{"compound": "IrAlI2Br4", "space_group": "C2/c", "method": "r2SCAN+rVV10", "net spin moment [μB/atom]": 0.00}